{"compound": "HCOOH on amorphous SiO2 bearing 2.1 nm⁻² –OSi(CH3)3 and 2.1 nm⁻² OH", "system": "coverage 0.69 per nm², reacted: C2H5O2 (with CH3 from the surface, on Si)", "method": "rev-vdW-DF2//r²SCAN+rVV10", "remark": "not checked against measurements; one small patch, and a learned potential made the glass; the surface is metastable, as it has a lower form; other products may be lower", "reactive adsorption energy E_ads vs. gas-phase adsorbate (more negative = stronger binding) [eV]": -1.14}
{"compound": "Si2H6 on a Si(100)-(2×1) slab whose dimer atoms each carry one F", "system": "coverage 0.85 per nm², reacted: split into SiH4 (unbound) and SiH2F (with F from the surface, on Si), 1 Si-Si and 1 Si-H bonds opened and 1 Si-H bond formed", "method": "HSE06-D3//r²SCAN+rVV10", "remark": "not checked against measurements; other products may be lower", "reactive adsorption energy E_ads vs. gas-phase adsorbate (more negative = stronger binding) [eV]": -0.88}